Calculated properties

K2 Pb2 S3 (space group I2_13)
functional: PBEsol
frequency of the most intense infrared-active mode: 212 cm-1
IIR of the most intense line: 1312 km/mol per formula unit
ΣI_IR/V (all modes): 12.18 km/mol per Å³
fraction of the total IR intensity in the strongest line: 51 %
highest zone-centre vibrational wavenumber excluding the longitudinal-optical (LO) shift: 281 cm-1

In6 Mo1 O12 (space group R-3)
functional: r2SCAN
frequency of the most intense infrared-active mode: 289 cm-1
IIR of the most intense line: 4958 km/mol per formula unit
ΣI_IR/V (all modes): 90.23 km/mol per Å³
fraction of the total IR intensity in the strongest line: 24 %
highest zone-centre vibrational wavenumber excluding the longitudinal-optical (LO) shift: 782 cm-1

yttrium metaborate (YB3O6) (space group C2/c)
functional: r2SCAN+rVV10
frequency of the most intense infrared-active mode: 1442 cm-1
IIR of the most intense line: 2304 km/mol per formula unit
ΣI_IR/V (all modes): 105.21 km/mol per Å³
fraction of the total IR intensity in the strongest line: 23 %
highest zone-centre vibrational wavenumber excluding the longitudinal-optical (LO) shift: 1465 cm-1

cubic perovskite cesium calcium fluoride
functional: r2SCAN
frequency of the most intense infrared-active mode: 369 cm-1
IIR of the most intense line: 658 km/mol per formula unit
ΣI_IR/V (all modes): 12.95 km/mol per Å³
fraction of the total IR intensity in the strongest line: 55 %
highest zone-centre vibrational wavenumber excluding the longitudinal-optical (LO) shift: 369 cm-1

Ba2 Ca1 O6 U1 (space group P2_1/c)
functional: r2SCAN
frequency of the most intense infrared-active mode: 517 cm-1
IIR of the most intense line: 1422 km/mol per formula unit
ΣI_IR/V (all modes): 48.37 km/mol per Å³
fraction of the total IR intensity in the strongest line: 18 %
highest zone-centre vibrational wavenumber excluding the longitudinal-optical (LO) shift: 731 cm-1

SrUO4 (space group R-3m)
functional: r2SCAN+rVV10
frequency of the most intense infrared-active mode: 287 cm-1
IIR of the most intense line: 3937 km/mol per formula unit
ΣI_IR/V (all modes): 74.58 km/mol per Å³
highest zone-centre vibrational wavenumber excluding the longitudinal-optical (LO) shift: 691 cm-1